[r²SCAN+rVV10] Ti(0001) [P6_3/mmc] on InPO4(011) [Cmcm] (remark: this method failed a lab check: work of separation): W_sep = 3.45 J/m2